DFT results

| Formula | Symmetry | Theory | E_f [eV/atom] |
|---|---|---|---|
| HgZnSSe | P222_1 | DFT (r2SCAN) | -0.6 |